Calculated properties

compound & case & functional & remark & log10 of the uptake rate on oxidised W over that on SiO$_{2}$ at 150 °C & log10 of the uptake rate on oxidised W over that on SiO$_{2}$ at 250 °C & log10 of the uptake rate on oxidised W over that on SiO$_{2}$ at 350 °C \\
\hline
amorphous WO$_{3}$ surface (4.1 OH nm⁻²) representing the native oxide on W compared with the amorphous SiO$_{2}$ surface (4.1 OH nm⁻²) & initial uptake of dimethylbis(methylcyclopentadienyl)hafnium with no inhibitor, precursor at 10 Pa & transition-state theory on HSE06-D3(BJ)//r²SCAN+rVV10 (no better than guessing on published processes) & r2SCAN+rVV10 missed its lab check on sticking probabilities; first steps on ideal surfaces, not a film's selectivity; one patch of a glass that a learned potential made; the slab has a lower form; this approach missed its lab check on selectivity & 0.2 & 1.1 & 1.8 \\